Relaxed structures from a DFT study of the reaction O-H* + TiCl4 → O-TiCl3* + HCl (first ligand exchange) on GaN(0001), with OH on three in four of the top Ga atoms and H2O on the rest

They can include metastable forms and reference structures, such as a clean host or a free molecule. Learned potentials proposed many of the starting structures, and made any amorphous part.

A slab (Cl4Ga48H24N48O12Ti), relaxed in r2SCAN+rVV10 with the first 57 atoms held:
137
Lattice="11.0056 0 0 -5.5028 9.5311 0 0 0 30" pbc="T T F"
H 1.828 0.011 6
H -0.904 1.588 6.001
H 1.827 3.166 6.001
H 7.331 3.188 6
H 4.599 4.765 6.001
H 7.33 6.343 6
H 1.828 6.365 6.001
H -0.904 7.942 6.001
H 1.828 9.52 6.001
N 7.339 0.003 7.021
N 4.586 1.588 6.954
N 10.085 1.588 7.021
N 1.836 3.18 7.021
N 7.339 3.174 7.02
N -0.917 4.766 6.954
N 4.582 4.765 7.021
N -3.667 6.357 7.02
N 1.836 6.351 7.021
N -0.921 7.942 7.021
N 4.586 7.943 6.954
N -3.667 9.528 7.02
Ga 3.708 0.068 7.604
Ga 0.917 1.588 7.64
Ga 6.341 1.589 7.604
Ga 3.708 3.109 7.604
Ga -1.795 3.245 7.604
Ga 0.839 4.766 7.604
Ga 6.42 4.765 7.64
Ga -1.795 6.286 7.604
Ga 3.708 6.422 7.604
Ga 0.917 7.943 7.64
Ga 6.342 7.943 7.604
Ga 3.708 9.463 7.604
N 3.668 0 9.56
N 9.171 0 9.56
N 0.917 1.589 9.56
N 6.42 1.589 9.56
N -1.834 3.177 9.56
N 3.668 3.177 9.56
N 0.917 4.766 9.56
N 6.42 4.766 9.56
N -1.834 6.354 9.56
N 3.668 6.354 9.56
N -4.586 7.943 9.56
N 0.917 7.943 9.56
Ga 1.834 0 10.198
Ga 7.337 0 10.198
Ga -0.917 1.589 10.198
Ga 4.586 1.589 10.198
Ga 1.834 3.177 10.198
Ga 7.337 3.177 10.198
Ga -0.917 4.766 10.198
Ga 4.586 4.766 10.198
Ga -3.669 6.354 10.198
Ga 1.834 6.354 10.198
Ga -0.917 7.943 10.198
Ga 4.586 7.943 10.198
N 1.824 0.004 12.143
N -0.902 1.598 12.131
N 4.582 1.593 12.15
N 7.335 3.169 12.129
N -0.909 4.773 12.141
N 7.336 6.345 12.132
N 4.578 7.929 12.145
N -0.917 7.955 12.136
N 1.84 9.527 12.125
N 1.84 3.18 12.158
N 4.579 4.764 12.154
N 1.831 6.347 12.15
Ga 3.658 0.009 12.788
Ga 9.18 0.012 12.763
Ga 0.921 1.597 12.81
Ga 6.423 1.574 12.781
Ga -1.832 3.185 12.77
Ga 3.671 3.176 12.825
Ga 0.914 4.763 12.821
Ga 6.42 4.752 12.774
Ga 3.656 6.346 12.817
Ga -1.832 6.36 12.77
Ga 0.923 7.947 12.778
Ga 6.416 7.934 12.77
N 3.644 0.014 14.738
N 9.203 0.023 14.684
N 6.435 1.559 14.716
N -1.834 3.192 14.693
N 6.435 4.739 14.704
N -1.837 6.379 14.709
N 6.412 7.915 14.711
N 0.914 7.959 14.701
N 0.93 1.6 14.763
N 3.679 3.174 14.796
N 0.906 4.759 14.786
N 3.644 6.346 14.799
Ga 7.349 3.151 15.303
Ga 7.339 6.341 15.306
Ga -0.921 7.961 15.287
Ga 4.579 7.956 15.301
Ga -0.909 1.614 15.362
Ga 4.61 1.577 15.396
Ga 1.838 3.18 15.423
Ga -0.942 4.773 15.396
Ga 4.616 4.763 15.418
Ga 1.788 6.374 15.42
Ga -3.688 9.516 15.379
Ga 1.877 9.516 15.38
O 9.817 1.953 17.14
O -1.396 5.075 17.132
O -4.013 9.193 17.144
O 4.965 1.214 17.166
O 7.494 2.825 17.2
O 5.129 4.755 17.167
O 7.314 6.102 17.192
O 1.398 6.708 17.186
O -0.819 8.13 17.203
O 4.659 8.195 17.199
O 2.252 9.326 17.171
O 1.882 3.201 17.279
H 8.448 2.415 17.366
H 6.504 5.52 17.397
H -2.805 5.635 17.405
H 5.57 8.641 17.388
H 3.869 8.771 17.429
H -0.654 9.107 17.408
H 6.806 2.196 17.501
H -0.051 7.557 17.49
H 1.867 8.48 17.466
H 1.7 0.294 17.848
H -0.619 1.643 17.866
H 4.466 1.665 17.874
H -0.92 4.638 17.858
H 4.47 4.892 17.873
H 1.823 6.178 17.889
Ti 1.873 3.279 19.019
Cl 3.048 5.313 19.366
Cl 0.705 1.314 19.56
Cl 3.764 2.233 19.788
Cl 0.031 4.417 19.764

A slab (Cl4Ga48H24N48O12Ti), relaxed in r2SCAN+rVV10 with the first 57 atoms held:
137
Lattice="11.0056 0 0 -5.5028 9.5311 0 0 0 30" pbc="T T F"
H 1.828 0.011 6
H -0.904 1.588 6.001
H 1.827 3.166 6.001
H 7.331 3.188 6
H 4.599 4.765 6.001
H 7.33 6.343 6
H 1.828 6.365 6.001
H -0.904 7.942 6.001
H 1.828 9.52 6.001
N 7.339 0.003 7.021
N 4.586 1.588 6.954
N 10.085 1.588 7.021
N 1.836 3.18 7.021
N 7.339 3.174 7.02
N -0.917 4.766 6.954
N 4.582 4.765 7.021
N -3.667 6.357 7.02
N 1.836 6.351 7.021
N -0.921 7.942 7.021
N 4.586 7.943 6.954
N -3.667 9.528 7.02
Ga 3.708 0.068 7.604
Ga 0.917 1.588 7.64
Ga 6.341 1.589 7.604
Ga 3.708 3.109 7.604
Ga -1.795 3.245 7.604
Ga 0.839 4.766 7.604
Ga 6.42 4.765 7.64
Ga -1.795 6.286 7.604
Ga 3.708 6.422 7.604
Ga 0.917 7.943 7.64
Ga 6.342 7.943 7.604
Ga 3.708 9.463 7.604
N 3.668 0 9.56
N 9.171 0 9.56
N 0.917 1.589 9.56
N 6.42 1.589 9.56
N -1.834 3.177 9.56
N 3.668 3.177 9.56
N 0.917 4.766 9.56
N 6.42 4.766 9.56
N -1.834 6.354 9.56
N 3.668 6.354 9.56
N -4.586 7.943 9.56
N 0.917 7.943 9.56
Ga 1.834 0 10.198
Ga 7.337 0 10.198
Ga -0.917 1.589 10.198
Ga 4.586 1.589 10.198
Ga 1.834 3.177 10.198
Ga 7.337 3.177 10.198
Ga -0.917 4.766 10.198
Ga 4.586 4.766 10.198
Ga -3.669 6.354 10.198
Ga 1.834 6.354 10.198
Ga -0.917 7.943 10.198
Ga 4.586 7.943 10.198
N 1.824 0.003 12.144
N -0.905 1.598 12.133
N 7.334 3.17 12.125
N -0.907 4.775 12.14
N 7.336 6.348 12.133
N 4.58 7.929 12.144
N -0.916 7.956 12.139
N 1.84 9.525 12.124
N 4.582 1.593 12.151
N 1.841 3.178 12.158
N 4.578 4.764 12.154
N 1.83 6.346 12.15
Ga 3.656 0.01 12.792
Ga 9.177 0.007 12.759
Ga 0.922 1.595 12.804
Ga 6.426 1.575 12.781
Ga -1.837 3.189 12.766
Ga 3.672 3.176 12.827
Ga 0.917 4.76 12.822
Ga 6.42 4.752 12.775
Ga 3.656 6.348 12.816
Ga -1.832 6.361 12.767
Ga 0.925 7.946 12.781
Ga 6.416 7.935 12.776
N 3.64 0.012 14.745
N 9.199 0.017 14.683
N 6.44 1.556 14.708
N -1.836 3.199 14.687
N 6.432 4.743 14.699
N -1.835 6.379 14.707
N 6.413 7.919 14.72
N 0.92 7.953 14.708
N 0.925 1.593 14.758
N 3.679 3.172 14.803
N 0.913 4.749 14.792
N 3.642 6.351 14.79
Ga -0.918 1.614 15.299
Ga 7.34 3.154 15.345
Ga 7.338 6.337 15.303
Ga -0.917 7.958 15.283
Ga 4.58 7.951 15.315
Ga 4.623 1.576 15.391
Ga 1.84 3.164 15.429
Ga -0.94 4.774 15.388
Ga 4.616 4.768 15.411
Ga 1.792 6.365 15.421
Ga -3.687 9.513 15.398
Ga 1.873 9.52 15.388
O 5.024 1.226 17.15
O 9.773 1.923 17.12
O -1.35 5.09 17.133
O 7.539 2.888 17.168
O 5.107 4.882 17.155
O 7.351 6.119 17.195
O 1.451 6.678 17.206
O -0.786 8.154 17.198
O 4.644 8.216 17.206
O -4.095 9.323 17.165
O 2.272 9.284 17.172
H 8.773 2.319 17.305
O 1.861 3.113 17.292
H -2.781 5.633 17.407
H 6.531 5.564 17.418
H 5.526 8.692 17.423
H 3.819 8.767 17.41
H -0.581 9.136 17.372
H 6.821 2.331 17.513
H -0.025 7.572 17.476
H 1.892 8.445 17.488
H 1.97 0.12 17.887
H 4.411 1.499 17.859
H -0.728 1.701 17.941
H -0.832 4.716 17.865
H 4.488 4.768 17.895
H 1.479 5.963 17.862
Ti 1.843 3.02 19.031
Cl 3.157 1.116 19.482
Cl 0.467 4.811 19.589
Cl 0.089 1.64 19.735
Cl 3.599 4.28 19.774

A slab (Cl4Ga48H24N48O12Ti), relaxed in r2SCAN+rVV10 with the first 57 atoms held:
137
Lattice="11.0056 0 0 -5.5028 9.5311 0 0 0 30" pbc="T T F"
H 1.828 0.011 6
H -0.904 1.588 6.001
H 1.827 3.166 6.001
H 7.331 3.188 6
H 4.599 4.765 6.001
H 7.33 6.343 6
H 1.828 6.365 6.001
H -0.904 7.942 6.001
H 1.828 9.52 6.001
N 7.339 0.003 7.021
N 4.586 1.588 6.954
N 10.085 1.588 7.021
N 1.836 3.18 7.021
N 7.339 3.174 7.02
N -0.917 4.766 6.954
N 4.582 4.765 7.021
N -3.667 6.357 7.02
N 1.836 6.351 7.021
N -0.921 7.942 7.021
N 4.586 7.942 6.954
N -3.667 9.528 7.02
Ga 3.708 0.068 7.604
Ga 0.917 1.588 7.64
Ga 6.341 1.589 7.604
Ga 3.708 3.109 7.604
Ga -1.795 3.245 7.604
Ga 0.839 4.766 7.604
Ga 6.42 4.765 7.64
Ga -1.795 6.286 7.604
Ga 3.708 6.422 7.604
Ga 0.917 7.942 7.64
Ga 6.342 7.943 7.604
Ga 3.708 9.463 7.604
N 3.668 0 9.56
N 9.171 0 9.56
N 0.917 1.588 9.56
N 6.42 1.588 9.56
N -1.834 3.177 9.56
N 3.668 3.177 9.56
N 0.917 4.766 9.56
N 6.42 4.766 9.56
N -1.834 6.354 9.56
N 3.668 6.354 9.56
N -4.586 7.943 9.56
N 0.917 7.943 9.56
Ga 1.834 0 10.198
Ga 7.337 0 10.198
Ga -0.917 1.588 10.198
Ga 4.586 1.588 10.198
Ga 1.834 3.177 10.198
Ga 7.337 3.177 10.198
Ga -0.917 4.766 10.198
Ga 4.586 4.766 10.198
Ga -3.668 6.354 10.198
Ga 1.834 6.354 10.198
Ga -0.917 7.943 10.198
Ga 4.586 7.943 10.198
N -0.913 1.601 12.132
N 1.836 3.173 12.143
N 7.336 3.162 12.144
N -0.917 4.774 12.141
N 4.586 4.768 12.143
N 7.339 6.341 12.132
N 1.828 6.356 12.141
N -0.912 7.942 12.145
N 4.584 7.955 12.134
N -3.666 9.525 12.13
N 4.59 1.591 12.155
N 1.823 9.529 12.151
Ga 9.167 0.021 12.771
Ga 0.918 1.576 12.776
Ga 6.417 1.583 12.829
Ga -1.831 3.19 12.791
Ga 3.671 3.177 12.788
Ga 0.913 4.764 12.788
Ga 6.428 4.753 12.781
Ga -1.837 6.358 12.802
Ga 3.664 6.368 12.763
Ga -4.58 7.931 12.765
Ga 0.915 7.938 12.818
Ga -1.835 9.528 12.792
N 9.178 0.039 14.705
N 0.93 1.566 14.707
N -1.828 3.201 14.725
N 6.422 4.735 14.714
N 0.921 4.754 14.734
N -1.852 6.36 14.745
N 3.675 6.388 14.707
N 6.422 7.918 14.696
N -1.843 9.53 14.724
N 6.411 1.573 14.807
N 3.669 3.197 14.758
N 0.919 7.921 14.771
Ga 1.822 3.162 15.305
Ga 4.599 4.794 15.28
Ga 4.597 7.98 15.265
Ga -0.901 1.621 15.36
Ga 4.557 1.579 15.405
Ga 7.359 3.168 15.402
Ga -0.916 4.78 15.402
Ga 1.85 6.334 15.393
Ga 7.32 6.339 15.378
Ga -0.934 7.945 15.398
Ga -3.672 9.506 15.366
Ga 1.857 9.506 15.405
O 4.203 1.616 17.224
O -0.626 1.798 17.17
O 1.845 2.852 17.224
O 7.649 3.337 17.213
O -0.699 5.08 17.199
O 4.613 5.076 17.19
O 2.198 6.08 17.187
O 6.979 6.239 17.198
O -1.008 8.19 17.214
O 4.662 8.225 17.185
O -3.974 9.363 17.184
O 2.262 9.379 17.198
H 2.651 2.277 17.421
H 3.735 5.526 17.417
H 5.423 5.65 17.387
H 3.837 8.744 17.424
H 5.52 8.738 17.381
H 4.244 0.699 17.547
H 0.994 2.372 17.451
H 7.407 5.427 17.521
H 9.569 2.114 17.595
H 1.453 5.63 17.612
H -3.339 8.74 17.566
H -1.256 4.499 17.729
H -0.951 7.334 17.66
H 1.565 8.947 17.706
H 6.994 2.884 17.758
Cl 6.45 1.515 19.858
Cl 3.089 0.273 20.131
Cl 3.656 3.805 20.06
Ti 4.453 1.88 20.666
Cl 4.626 1.894 22.829

A slab (Ga48H24N48O12), relaxed in r2SCAN+rVV10 with the first 57 atoms held:
132
Lattice="11.0056 0 0 -5.5028 9.5311 0 0 0 30" pbc="T T F"
H 1.828 0.011 6
H -0.904 1.588 6.001
H 1.827 3.166 6.001
H 7.331 3.188 6
H 4.599 4.765 6.001
H 7.33 6.343 6
H 1.828 6.365 6.001
H -0.904 7.942 6.001
H 1.828 9.52 6.001
N 7.339 0.003 7.021
N 4.586 1.588 6.954
N 10.085 1.588 7.021
N 1.836 3.18 7.021
N 7.339 3.174 7.02
N -0.917 4.766 6.954
N 4.582 4.765 7.021
N -3.667 6.357 7.02
N 1.836 6.351 7.021
N -0.921 7.942 7.021
N 4.586 7.942 6.954
N -3.667 9.528 7.02
Ga 3.708 0.068 7.604
Ga 0.917 1.588 7.64
Ga 6.341 1.589 7.604
Ga 3.708 3.109 7.604
Ga -1.795 3.245 7.604
Ga 0.839 4.766 7.604
Ga 6.42 4.765 7.64
Ga -1.795 6.286 7.604
Ga 3.708 6.422 7.604
Ga 0.917 7.942 7.64
Ga 6.342 7.943 7.604
Ga 3.708 9.463 7.604
N 3.668 0 9.56
N 9.171 0 9.56
N 0.917 1.588 9.56
N 6.42 1.588 9.56
N -1.834 3.177 9.56
N 3.668 3.177 9.56
N 0.917 4.766 9.56
N 6.42 4.766 9.56
N -1.834 6.354 9.56
N 3.668 6.354 9.56
N -4.586 7.943 9.56
N 0.917 7.943 9.56
Ga 1.834 0 10.198
Ga 7.337 0 10.198
Ga -0.917 1.588 10.198
Ga 4.586 1.588 10.198
Ga 1.834 3.177 10.198
Ga 7.337 3.177 10.198
Ga -0.917 4.766 10.198
Ga 4.586 4.766 10.198
Ga -3.668 6.354 10.198
Ga 1.834 6.354 10.198
Ga -0.917 7.943 10.198
Ga 4.586 7.943 10.198
N 1.833 0 12.147
N 7.333 0.014 12.136
N -0.91 1.58 12.138
N 4.578 1.583 12.148
N 1.834 3.181 12.145
N 7.338 3.179 12.141
N -0.922 4.761 12.146
N 4.602 4.759 12.136
N -3.664 6.354 12.143
N 1.831 6.363 12.135
N -0.919 7.939 12.144
N 4.58 7.94 12.132
Ga 0.917 1.59 12.784
Ga 6.411 1.601 12.803
Ga 3.677 3.181 12.788
Ga 9.172 3.163 12.791
Ga 0.911 4.776 12.774
Ga 6.434 4.767 12.808
Ga -1.833 6.349 12.805
Ga 3.675 6.345 12.768
Ga 6.408 7.935 12.781
Ga 0.918 7.962 12.776
Ga -1.834 9.524 12.799
Ga 3.665 9.525 12.787
N 0.932 1.6 14.74
N 6.39 1.612 14.745
N 9.184 3.142 14.727
N 3.672 3.19 14.734
N 0.919 4.79 14.728
N 6.445 4.774 14.748
N 3.669 6.331 14.694
N 6.392 7.938 14.72
N 0.926 7.972 14.709
N 3.661 9.519 14.721
N -1.825 6.338 14.762
N -1.843 9.505 14.763
Ga 1.85 3.2 15.3
Ga 1.85 6.38 15.276
Ga -3.684 9.518 15.303
Ga 7.336 0.034 15.375
Ga 4.559 1.593 15.407
Ga 10.09 1.559 15.379
Ga 7.344 3.178 15.408
Ga -0.92 4.733 15.368
Ga 4.603 4.771 15.388
Ga -3.672 6.365 15.394
Ga -0.892 7.923 15.381
Ga 4.553 7.927 15.381
O 7.494 0.252 17.192
O -0.664 1.215 17.192
O 4.23 1.754 17.198
O 7.543 3.345 17.22
O 1.568 3.436 17.178
O -0.675 4.462 17.196
O 4.635 4.987 17.197
O 1.876 6.68 17.191
O -3.563 6.759 17.199
O 4.273 7.735 17.202
O -0.552 7.934 17.206
O -4.007 9.43 17.216
H 0.56 0.349 17.351
H 0.57 3.789 17.368
H 1.054 7.19 17.422
H 2.727 7.219 17.371
H 9.564 0.753 17.545
H -1.464 4.005 17.539
H 4.627 6.863 17.464
H -4.034 8.465 17.456
H 4.286 0.904 17.649
H 7.477 2.463 17.615
H 6.683 0.028 17.662
H 4.908 4.181 17.652
H 7.12 6.031 17.744
H -1.257 7.472 17.68
H 1.923 2.783 17.793

A slab (Cl3Ga48H23N48O12Ti), relaxed in r2SCAN+rVV10 with the first 57 atoms held:
135
Lattice="11.0056 0 0 -5.5028 9.5311 0 0 0 30" pbc="T T F"
H 1.828 0.011 6
H -0.904 1.588 6.001
H 1.827 3.166 6.001
H 7.331 3.188 6
H 4.599 4.765 6.001
H 7.33 6.343 6
H 1.828 6.365 6.001
H -0.904 7.942 6.001
H 1.828 9.52 6.001
N 7.339 0.003 7.021
N 4.586 1.588 6.954
N 10.085 1.588 7.021
N 1.836 3.18 7.021
N 7.339 3.174 7.02
N -0.917 4.766 6.954
N 4.582 4.765 7.021
N -3.667 6.357 7.02
N 1.836 6.351 7.021
N -0.921 7.942 7.021
N 4.586 7.943 6.954
N -3.667 9.528 7.02
Ga 3.708 0.068 7.604
Ga 0.917 1.588 7.64
Ga 6.341 1.589 7.604
Ga 3.708 3.109 7.604
Ga -1.795 3.245 7.604
Ga 0.839 4.766 7.604
Ga 6.42 4.765 7.64
Ga -1.795 6.286 7.604
Ga 3.708 6.422 7.604
Ga 0.917 7.943 7.64
Ga 6.342 7.943 7.604
Ga 3.708 9.463 7.604
N 3.668 0 9.56
N 9.171 0 9.56
N 0.917 1.589 9.56
N 6.42 1.589 9.56
N -1.834 3.177 9.56
N 3.668 3.177 9.56
N 0.917 4.766 9.56
N 6.42 4.766 9.56
N -1.834 6.354 9.56
N 3.668 6.354 9.56
N -4.586 7.943 9.56
N 0.917 7.943 9.56
Ga 1.834 0 10.198
Ga 7.337 0 10.198
Ga -0.917 1.589 10.198
Ga 4.586 1.589 10.198
Ga 1.834 3.177 10.198
Ga 7.337 3.177 10.198
Ga -0.917 4.766 10.198
Ga 4.586 4.766 10.198
Ga -3.669 6.354 10.198
Ga 1.834 6.354 10.198
Ga -0.917 7.943 10.198
Ga 4.586 7.943 10.198
N 1.83 0.002 12.138
N 7.331 0.001 12.142
N -0.907 1.595 12.139
N 4.587 1.583 12.147
N 1.842 3.168 12.137
N 7.33 3.165 12.146
N -0.926 4.775 12.137
N 4.594 4.772 12.143
N -3.665 6.35 12.145
N 1.837 6.358 12.134
N -0.919 7.944 12.14
N 4.581 7.944 12.144
Ga 9.166 0.01 12.773
Ga 0.924 1.586 12.798
Ga 6.411 1.577 12.821
Ga -1.836 3.183 12.775
Ga 3.682 3.177 12.78
Ga 0.915 4.763 12.754
Ga 6.431 4.759 12.794
Ga -1.832 6.365 12.809
Ga 3.665 6.355 12.786
Ga -4.585 7.942 12.779
Ga 0.912 7.942 12.792
Ga -1.841 9.528 12.801
N 9.176 0.026 14.712
N -1.83 3.185 14.713
N 3.691 3.194 14.721
N 6.436 4.748 14.736
N 0.914 4.758 14.671
N 0.913 7.933 14.719
N 6.412 7.937 14.716
N -1.859 9.522 14.733
N 0.933 1.595 14.758
N 6.403 1.563 14.787
N -1.832 6.364 14.773
N 3.666 6.358 14.755
Ga -0.901 1.608 15.317
Ga 1.853 3.207 15.32
Ga -0.898 4.766 15.333
Ga 4.601 4.767 15.332
Ga 1.808 6.343 15.346
Ga 4.585 7.96 15.298
Ga 4.547 1.578 15.412
Ga 7.346 3.156 15.38
Ga 7.333 6.353 15.373
Ga -0.911 7.961 15.424
Ga -3.671 9.513 15.406
Ga 1.838 9.499 15.396
O 1.676 6.101 17.146
O 9.86 1.641 17.221
O 4.19 1.681 17.2
O 7.73 3.062 17.185
O 1.936 3.39 17.154
O -0.636 4.717 17.175
O 4.981 4.848 17.205
O 7.065 6.245 17.196
O 4.485 8.135 17.215
O -0.843 8.351 17.198
O 2.182 9.239 17.187
O -4.099 9.268 17.188
H 8.963 2.101 17.388
H 5.795 5.475 17.383
H 3.587 8.605 17.406
H 2.63 2.816 17.537
H 5.258 8.69 17.495
H 4.363 0.811 17.598
H -3.852 7.111 17.62
H 1.44 8.809 17.637
H -1.411 4.438 17.685
H 1.87 0.307 17.809
H 6.973 2.952 17.771
H -0.669 7.631 17.824
H -0.511 2.061 17.886
H 4.308 4.893 17.935
Ti 1.121 4.948 18.359
Cl 0.158 2.989 19.482
Cl 3.082 4.826 19.575
Cl 0.016 6.403 19.706

A slab (Cl3Ga48H23N48O12Ti), relaxed in r2SCAN+rVV10 with the first 57 atoms held:
135
Lattice="11.0056 0 0 -5.5028 9.5311 0 0 0 30" pbc="T T F"
H 1.828 0.011 6
H -0.904 1.588 6.001
H 1.827 3.166 6.001
H 7.331 3.188 6
H 4.599 4.765 6.001
H 7.33 6.343 6
H 1.828 6.365 6.001
H -0.904 7.942 6.001
H 1.828 9.52 6.001
N 7.339 0.003 7.021
N 4.586 1.588 6.954
N 10.085 1.588 7.021
N 1.836 3.18 7.021
N 7.339 3.174 7.02
N -0.917 4.766 6.954
N 4.582 4.765 7.021
N -3.667 6.357 7.02
N 1.836 6.351 7.021
N -0.921 7.942 7.021
N 4.586 7.943 6.954
N -3.667 9.528 7.02
Ga 3.708 0.068 7.604
Ga 0.917 1.588 7.64
Ga 6.341 1.589 7.604
Ga 3.708 3.109 7.604
Ga -1.795 3.245 7.604
Ga 0.839 4.766 7.604
Ga 6.42 4.765 7.64
Ga -1.795 6.286 7.604
Ga 3.708 6.422 7.604
Ga 0.917 7.943 7.64
Ga 6.342 7.943 7.604
Ga 3.708 9.463 7.604
N 3.668 0 9.56
N 9.171 0 9.56
N 0.917 1.589 9.56
N 6.42 1.589 9.56
N -1.834 3.177 9.56
N 3.668 3.177 9.56
N 0.917 4.766 9.56
N 6.42 4.766 9.56
N -1.834 6.354 9.56
N 3.668 6.354 9.56
N -4.586 7.943 9.56
N 0.917 7.943 9.56
Ga 1.834 0 10.198
Ga 7.337 0 10.198
Ga -0.917 1.589 10.198
Ga 4.586 1.589 10.198
Ga 1.834 3.177 10.198
Ga 7.337 3.177 10.198
Ga -0.917 4.766 10.198
Ga 4.586 4.766 10.198
Ga -3.669 6.354 10.198
Ga 1.834 6.354 10.198
Ga -0.917 7.943 10.198
Ga 4.586 7.943 10.198
N 7.332 -0.001 12.148
N -0.912 1.596 12.131
N 4.587 1.59 12.146
N 1.833 3.176 12.145
N 7.328 3.169 12.143
N -0.914 4.766 12.145
N 4.583 4.773 12.139
N -3.66 6.344 12.137
N -0.905 7.948 12.138
N 4.582 7.948 12.14
N -3.669 9.524 12.128
N 1.826 6.352 12.152
Ga 9.171 0.017 12.779
Ga 0.921 1.576 12.781
Ga 6.413 1.581 12.815
Ga 3.672 3.178 12.782
Ga 9.167 3.178 12.781
Ga 0.912 4.76 12.805
Ga 6.418 4.761 12.777
Ga -1.819 6.363 12.785
Ga 3.663 6.364 12.783
Ga -4.582 7.934 12.768
Ga 0.919 7.945 12.817
Ga -1.837 9.529 12.787
N 9.185 0.031 14.715
N 0.933 1.563 14.707
N 3.675 3.198 14.73
N 9.152 3.178 14.717
N 6.408 4.759 14.718
N -1.81 6.369 14.724
N 3.667 6.378 14.737
N 6.423 7.917 14.704
N -1.844 9.527 14.713
N 6.406 1.577 14.781
N 0.907 4.746 14.778
N 0.927 7.941 14.766
Ga 1.841 3.147 15.319
Ga 4.592 4.784 15.321
Ga -3.652 6.345 15.327
Ga 4.597 7.972 15.293
Ga -0.9 1.613 15.374
Ga 4.557 1.581 15.391
Ga 7.325 3.178 15.361
Ga -0.952 4.764 15.366
Ga 1.83 6.353 15.397
Ga -0.919 7.96 15.411
Ga -3.662 9.506 15.377
Ga 1.859 9.524 15.412
O -0.483 1.864 17.136
O -3.515 6.134 17.129
O 7.783 0.062 17.199
O 4.219 1.672 17.196
O 1.95 2.86 17.22
O 7.301 3.428 17.199
O -1.109 4.839 17.225
O 4.314 4.903 17.201
O 2.157 6.235 17.207
O 4.725 8.245 17.198
O -0.869 8.35 17.192
O -3.943 9.331 17.196
H 2.823 2.336 17.395
H 3.475 5.447 17.422
H 5.618 8.725 17.387
H 1.147 2.315 17.459
H 3.943 8.779 17.489
H 4.299 0.778 17.57
H -0.693 4.067 17.643
H -3.268 8.779 17.617
H 7.364 2.616 17.723
H 9.837 1.968 17.818
H 1.403 6.034 17.773
H -1.053 7.655 17.845
H 1.578 9.254 17.767
H 4.978 4.905 17.942
Ti 8.074 5.055 18.393
Cl 9.032 3.16 19.539
Cl 6.124 4.972 19.616
Cl -1.85 6.588 19.683

A slab (Cl3Ga48H23N48O12Ti), relaxed in r2SCAN+rVV10 with the first 57 atoms held:
135
Lattice="11.0056 0 0 -5.5028 9.5311 0 0 0 30" pbc="T T F"
H 1.828 0.011 6
H -0.904 1.588 6.001
H 1.827 3.166 6.001
H 7.331 3.188 6
H 4.599 4.765 6.001
H 7.33 6.343 6
H 1.828 6.365 6.001
H -0.904 7.942 6.001
H 1.828 9.52 6.001
N 7.339 0.003 7.021
N 4.586 1.588 6.954
N 10.085 1.588 7.021
N 1.836 3.18 7.021
N 7.339 3.174 7.02
N -0.917 4.766 6.954
N 4.582 4.765 7.021
N -3.667 6.357 7.02
N 1.836 6.351 7.021
N -0.921 7.942 7.021
N 4.586 7.943 6.954
N -3.667 9.528 7.02
Ga 3.708 0.068 7.604
Ga 0.917 1.588 7.64
Ga 6.341 1.589 7.604
Ga 3.708 3.109 7.604
Ga -1.795 3.245 7.604
Ga 0.839 4.766 7.604
Ga 6.42 4.765 7.64
Ga -1.795 6.286 7.604
Ga 3.708 6.422 7.604
Ga 0.917 7.943 7.64
Ga 6.342 7.943 7.604
Ga 3.708 9.463 7.604
N 3.668 0 9.56
N 9.171 0 9.56
N 0.917 1.589 9.56
N 6.42 1.589 9.56
N -1.834 3.177 9.56
N 3.668 3.177 9.56
N 0.917 4.766 9.56
N 6.42 4.766 9.56
N -1.834 6.354 9.56
N 3.668 6.354 9.56
N -4.586 7.943 9.56
N 0.917 7.943 9.56
Ga 1.834 0 10.198
Ga 7.337 0 10.198
Ga -0.917 1.589 10.198
Ga 4.586 1.589 10.198
Ga 1.834 3.177 10.198
Ga 7.337 3.177 10.198
Ga -0.917 4.766 10.198
Ga 4.586 4.766 10.198
Ga -3.669 6.354 10.198
Ga 1.834 6.354 10.198
Ga -0.917 7.943 10.198
Ga 4.586 7.943 10.198
N 1.829 0.002 12.138
N 7.331 0 12.142
N -0.907 1.594 12.14
N 4.587 1.583 12.147
N 1.842 3.168 12.137
N 7.33 3.165 12.146
N -0.926 4.775 12.137
N 4.594 4.772 12.143
N -3.665 6.35 12.144
N 1.836 6.358 12.134
N -0.919 7.943 12.14
N 4.581 7.944 12.144
Ga 9.166 0.01 12.773
Ga 0.924 1.586 12.799
Ga 6.411 1.577 12.822
Ga -1.836 3.183 12.775
Ga 3.682 3.176 12.78
Ga 0.915 4.763 12.754
Ga 6.43 4.759 12.793
Ga -1.832 6.364 12.808
Ga 3.665 6.355 12.786
Ga -4.585 7.942 12.779
Ga 0.911 7.942 12.793
Ga -1.841 9.528 12.801
N 9.176 0.025 14.712
N -1.831 3.185 14.712
N 3.692 3.193 14.72
N 6.436 4.748 14.735
N 0.914 4.758 14.671
N 0.912 7.933 14.72
N 6.412 7.937 14.715
N -1.858 9.522 14.732
N 0.933 1.595 14.76
N 6.404 1.564 14.788
N -1.833 6.363 14.772
N 3.666 6.358 14.755
Ga -0.902 1.608 15.318
Ga 1.854 3.208 15.32
Ga -0.898 4.766 15.334
Ga 4.6 4.766 15.332
Ga 1.808 6.344 15.346
Ga 4.585 7.959 15.298
Ga 4.547 1.578 15.412
Ga 7.346 3.157 15.38
Ga 7.332 6.353 15.372
Ga -0.913 7.961 15.424
Ga -3.67 9.512 15.408
Ga 1.838 9.499 15.398
O 1.67 6.108 17.148
O 9.861 1.639 17.222
O 4.186 1.678 17.2
O 7.731 3.064 17.185
O 1.948 3.403 17.151
O -0.636 4.712 17.174
O 4.982 4.847 17.205
O 7.06 6.243 17.194
O 4.488 8.134 17.215
O -0.858 8.348 17.2
O 2.182 9.238 17.188
O -4.094 9.266 17.189
H 8.966 2.096 17.391
H 5.797 5.477 17.381
H 3.592 8.606 17.407
H 2.63 2.819 17.539
H 5.263 8.688 17.496
H 4.359 0.808 17.597
H -3.854 7.108 17.619
H 1.444 8.804 17.64
H -1.411 4.428 17.682
H 1.886 0.293 17.813
H 6.973 2.962 17.772
H -0.686 7.626 17.825
H -0.508 2.058 17.89
H 4.308 4.895 17.933
Ti 1.123 4.95 18.358
Cl 0.173 2.977 19.475
Cl 3.083 4.839 19.576
Cl 0.002 6.388 19.708
